Computed values

| Compound | Case | Method | Remark | Result |
|---|---|---|---|---|
| AlCl3 adsorbed on Al/Ir-terminated IrAl(110) precovered with 3.9 Al per nm² | 1.02 nm² cell | rev-vdW-DF2 | it may split as it lands | shortest adsorbate-surface Al-Al bond length 2.59 angstrom; nearest-neighbour Cl_ads–Al_surf distance 2.22 angstrom; longest Al-Cl bond length in the adsorbate 2.51 angstrom |
| Al(CH3CH(CH2)CH3)2(dmap) adsorbed on Al-terminated NiAl(100) | dmap: 1-dimethylamino-2-propoxide | rev-vdW-DF2 | - | shortest adsorbate-surface Al-Al bond length 2.67 angstrom; nearest-neighbour O_ads–Al_surf distance 1.86 angstrom; nearest-neighbour N_ads–Al_surf distance 2.20 angstrom; longest Al-C bond length in the adsorbate 2.02 angstrom; longest C–C bond in the adsorbed species 1.54 angstrom; r(Al–O) within the adsorbate 1.95 angstrom |